an O vacancy with added S near the interface of amorphous SiO2 on amorphous InGaZnO4 (model 2) (1.2 Å into the amorphous InGaZnO4 from interface 1) was studied in HISS (remark: one site in one model; includes a wider rearrangement of the stack; not checked against measurements), where its binding energy of S relative to a free S atom (positive if bound), charge state 0 before and after binding equals 5.22 eV and its energy released on binding a free S atom, with the Fermi level at the conduction-band minimum of amorphous InGaZnO$_{4}$ equals 5.22 eV.